crystal	space group	case	method	quadrupole coupling eQVzz/h of ¹¹⁵In [MHz]	net spin on the atom (in its Voronoi cell) [electrons]
bixbyite In2O3	Ia-3	interstitial O, charge +1, spin 1/2, about C1 symmetry, nucleus: In with 6 O at 2.12 to 2.24 Å, 4.62 Å from the atom with the most spin	PBEsol on HSE06 geometries	140	0.000